Crystal  Case  Method  Remark  log10 θ_mol,eq (fractional, non-reactive) at 400 °C
bare TiN(100)  MoO2Cl2 adsorbed on a full inhibitor layer of pyridine (bound by pyridine → C5H4N* + ½ H2; 4.5 per nm²), less one molecule per cell,, 1.78 nm² cell, gas at 10 Pa  transition-state theory on r2SCAN+rVV10  not checked against measurements; the adsorbed precursor is ionized, so this holds only at about one per cell; with estimated vibrations  -3.7